Crystal  Space group  Case  Functional  Remark  Result
Rh2O3(II)-type Al2O3  -  point defect Pb(Al), on 1 of 16 sublattice sites  r²SCAN+rVV10  doubtful: the cell isn't fully relaxed  substitutional energy 8.47 eV
ordered In0.4Ga0.6P0.8As0.2  Cm  point defect In(Ga)^0 (site 1 of 3), supercell size: 30 atoms, reference: pure elements  DFT-HSE06  doubtful: it includes the strain energy of another functional's geometry  defect formation enthalpy ΔHf 0.28 eV
Cd6S2SeTe3  P3m1  point defect Se(Te)^0 (site 2 of 3), supercell size: 36 atoms  DFT-r2SCAN  -  average outward displacement of the defect's nearest neighbors -0.138 angstrom; maximum atomic displacement in the host lattice 0.140 angstrom
Pd6NiAg  P4/mmm  point defect Ag(Pd)^0 (next to 4 Ag and 8 Pd), supercell size: 32 atoms  DFT-PBEsol  -  density of states within about 0.4 eV of the Fermi energy 1.301 states/eV per atom; spin polarization near EF -29.50 %; total spin moment per cell 6.987 Bohr magnetons; maximum spin magnetic moment on a single atom 0.852 Bohr magnetons
Sc6Ag5Cu  Immm  neutral Sc vacancy (next to 7 Ag, 1 Cu and 6 Sc), 24-atom cell  DFT-r2SCAN  -  average outward displacement of the defect's nearest neighbors 0.049 angstrom; maximum atomic displacement in the host lattice 0.799 angstrom
AgCu4F8  C2/m  neutral F vacancy (site 1 of 3), 26-atom cell, from the pure elements  SevenNet-0 (machine-learned potential)  -  defect formation enthalpy ΔHf 2.67 eV
Sc6S5  C2/m  -  DFT-PBEsol  without LO-TO splitting  highest Γ-point phonon frequency 379 cm⁻¹
LuBi2O4I  P4/mmm  Cd substituting for Lu, 1 in 4  AM05  doubtful  total spin moment per cell 0.438 Bohr magnetons; maximum spin magnetic moment on a single atom 0.109 Bohr magnetons